With GGA-PBE, we obtain for the platinum nickel silicide PtNiSi<sub>2</sub> in Pmc2<sub>1</sub> a density of states within about 0.2 eV of the Fermi energy of 0.237 states/eV per atom. Calculations on a free-standing 2D crystal of CrOCl (chromium(III) oxide chloride) in Pmmn (layer count 2) with r2SCAN+rVV10 yield a hole conductivity effective mass (directional harmonic mean) of 0.853 m₀ and a maximum local spin moment of 2.912 μB.